When BeAl2Ta2O9 [Cc] is calculated with r²SCAN, the bulk modulus K is 191 GPa.

We ran r2SCANh on RaCeN2 [Cm] and found that its theoretical E_gap is 1.06 eV.

When RuCuZn4 [Amm2] is calculated with r²SCAN, the calculated density is 8.90 g cm⁻³, the signed distance to the hull of all other phases (positive above) is 127 meV/atom, the atomization energy per atom is 2.71 eV/atom and the DOS at the Fermi level is 0.48 per eV per atom.

We ran r2SCAN+rVV10 on CsScO2 [P2_1/c] and found that its calculated density is 4.02 g cm⁻³ and its atomization energy per atom is 5.58 eV/atom.

When Pt2Be2In [I4/mmm] is calculated with r²SCAN, the formation energy is -0.34 eV/atom.

When HgSe2 [Pa-3] is calculated with r2SCAN+rVV10, the magnetic moment per atom is 0.00 μB/atom.

When PdO2 [Pnnm] is calculated with HSE, the theoretical minimum direct band gap is 1.91 eV.

When LaSmZr2O7 [Imma] is calculated with r²SCAN, the bulk modulus K is 174 GPa.

When LiTaN2 [R-3m] is calculated with r2SCAN+rVV10, the cell volume per atom is 10.3 A^3/atom.

When La2YMg2 [I4/mmm] is calculated with r²SCAN, the calculated density is 4.40 g cm⁻³, the signed distance to the hull of all other phases (positive above) is 13 meV/atom, the atomization energy per atom is 3.17 eV/atom and the DOS at the Fermi level is 0.87 per eV per atom.

We ran r²SCAN on SnPTe3 [R-3] and found that its formation energy is -0.04 eV/atom.

When InIr3S6 [I4_1/amd] is calculated with r2SCAN+rVV10, the formation energy is -0.55 eV/atom.

We ran r²SCAN on CoGe2 [Cmce] and found that its magnetic moment per atom is 0.00 μB/atom.

When the (0001) surface of SrAgAs [P6_3/mmc] is calculated with r2SCAN+rVV10, the surface energy is 1.07 J m-2.

When alpha-B6O is calculated with r²SCAN, the r2SCAN electronic dielectric constant is 5.59.

When TlBaLaSc2Se2S4 [Cmmm] is calculated with r²SCAN, the theoretical E_gap is 1.04 eV.

When Cs3NiO3 [P-1] (double counting: following, kelvin: 600) is calculated with r2SCAN+DMFT at 600 K, the proportion of states on the magnetic ions at the poorer edge of the DMFT band gap, defined as 0 if the gap is absent or set by a broad band is 40 %.

We ran r2SCAN+rVV10 on the (011) surface of RbLiHgTe2 [Pnma] and found that its surface energy is 0.36 J m-2.

When CdI2-type GeTe2 is calculated with r2SCAN+D4, the ω_p (maximum over directions) is 4.97 eV, the resistivity–mean free path product is 15.8 10⁻¹⁶ Ω m², the ρ × λ (best axis) is 13.3 10⁻¹⁶ Ω m² and the ρ × λ (worst-case axis) is 25.7 10⁻¹⁶ Ω m².

We ran r2SCANh on Ag3Sn2Ge3P6 [I-43m] and found that its formation energy is -0.07 eV/atom.

When ThMgSbN [P4/nmm] is calculated with r²SCAN, the formation energy is -1.32 eV/atom.

We ran r2SCAN+rVV10 on Ho3AsSeS [Imm2] and found that its cell volume per atom is 22.3 A^3/atom.

We ran r2SCAN+U on NaCuO2 [Pnma] and found that its bulk modulus K is 68 GPa.

In the lab, WSi2 (tetragonal MoSi2 type, I4/mmm) shows a density of 9.88 g/cm³. We ran GGA-PBEsol on WSi2 [C222] and found that its calculated density is 9.95 g cm⁻³, its signed distance to the hull of all other phases (positive above) is 20 meV/atom and its DOS at the Fermi level is 0.06 per eV per atom.